compound, space group, case, method, energy separation between the dopant's acceptor level and the closer band edge [eV]
Al1 Cs1 Te2, C2/c, point defect Be_Al, "derived from HSE06, and from the study of a defect (r2SCAN+rVV10, against HSE06's band edges, with one trapped carrier's self-interaction removed)", 0.93
Cd3 O9 Pb1 Si2, P2₁/c, point defect Na_Cd, "derived from HSE06, and from the study of a defect (r2SCAN, against HSE06's band edges, with one trapped carrier's self-interaction removed)", 1.04
paraelectric SbSI, Pnma, Sn on Sb's site, "derived from HSE06, and from the study of a defect (r2SCAN+rVV10, against HSE06's band edges, with one trapped carrier's self-interaction removed)", 0.71
Ba4Sr4Ca4H5F19, P-42m, Na on Ca's site, "derived from HSE06, and from the study of a defect (r2SCAN, against HSE06's band edges)", 2.02
Ga4 K1 Na3 O8, P-4, point defect Zn_Ga, "derived from HSE06, and from the study of a defect (r2SCAN, against HSE06's band edges, with one trapped carrier's self-interaction removed)", 2.08
germanium disulfide (GeS₂), I-42d, point defect Ga_Ge, "derived from HSE06, and from the study of a defect (r2SCAN, against HSE06's band edges, with one trapped carrier's self-interaction removed)", 0.85
C2 K1 O6 Sc1, R-3c, point defect B_C, "derived from HSE06, and from the study of a defect (r2SCAN, against HSE06's band edges, with one trapped carrier's self-interaction removed)", 2.09
As1 Ge2 Na1 O12 Sr2 Y2, I4₁/acd, point defect Ga_Ge, "derived from HSE06, and from the study of a defect (r2SCAN, against HSE06's band edges, with one trapped carrier's self-interaction removed)", 1.72
Ba3 La4 O9, R3, point defect Ca_La, "derived from HSE06, and from the study of a defect (r2SCAN, against HSE06's band edges)", 0.73
CsGeOF, Pna21, Ga on Ge's site, "derived from HSE06, and from the study of a defect (r2SCAN, against HSE06's band edges)", 1.89
Ga2 Mg1 N4 Si1, I-42m, point defect Zn_Ga, "derived from HSE06, and from the study of a defect (r2SCAN, against HSE06's band edges)", 1.02
Mg4 O32 Pb1 Sn3 Te2 Zn14, C2, point defect Li_Zn, "derived from HSE06, and from the study of a defect (r2SCAN, against HSE06's band edges, with one trapped carrier's self-interaction removed)", 1.12
Ga2 K1 Na1 O4, I-4, point defect Zn_Ga, "derived from HSE06, and from the study of a defect (r2SCAN, against HSE06's band edges, with one trapped carrier's self-interaction removed)", 2.13
N11 Si6 Y3, P4bm, point defect B_Si, "derived from HSE06, and from the study of a defect (r2SCAN, against HSE06's band edges, with one trapped carrier's self-interaction removed)", 0.77